1. CoGeO3 (space group C2/c), neutral Ge-on-Co antisite (site 2 of 2), 40-atom cell: PBEsol net μ_spin per cell 21 μ_B, maximum site-projected spin moment 2.543 μ_B
2. Br6NaTa (space group C2/m, #12): rVV10 bulk modulus B0 15 GPa
3. L12 AuCu3, Lu_{Au}, sublattice concentration 1/8: AM05 (remark: doubtful: it includes the strain energy of another functional's geometry) substitutional energy -0.1 eV
4. C4CrMo4Ta (space group P2/m, #10): PBEsol heat of formation -0.2 eV/atom
5. (110) OSiTi3 surface (space group Cmcm, #63), slab thickness = 11.9 Å: r2SCAN average DOS within approximately ±0.2 eV of the Fermi level 0.572 states/eV per atom
6. Mn3Nb2Pt (space group R-3m, #166), neutral Mn_{Pt}, 24-atom supercell: r2SCAN average DOS within approximately ±0.4 eV of the Fermi level 1.023 states/eV per atom, near-EF spin polarization 4.65 %, maximum site-projected spin moment 2.470 μ_B
7. Ba2TaO4 (space group I4/mmm), (001) surface, 19.9 Å film: HISS average DOS within approximately ±0.2 eV of the Fermi level 0.248 states/eV per atom
8. BiLi2NaO4 (space group Fmmm, #69): r2SCAN onset of the high-absorption region (α ≥ 10/μm) 2.160 eV, reflectivity at 589 nm 20.93 %, 589 nm refractive index 2.612, extinction coefficient at 589 nm 0.410, 193 nm refractive index 1.998, extinction coefficient at 193 nm 0.892
9. CdPbSe4Zn2 (space group I-4, #82): MACE-MPA-0+D3(BJ) (machine-learned potential) (remark: without LO-TO splitting) maximum zone-center phonon frequency (no LO-TO splitting) 202 1/cm
10. LiNaRaSe4Sn (space group I-4, #82): PET-MAD-S 1.6 (machine-learned potential) heat of formation -1.3 eV/atom
11. AlAs3Ga2 (space group C2221, #20), Si_{Ga} (site 1 of 2), sublattice concentration 1/8: r2SCAN (remark: doubtful) substitutional energy 1.7 eV
12. rocksalt hafnium nitride (space group Fm-3m, #225), Cd_{Hf}, x_Cd = 12.5%: PBEsol average DOS within approximately ±0.4 eV of the Fermi level 0.279 states/eV per atom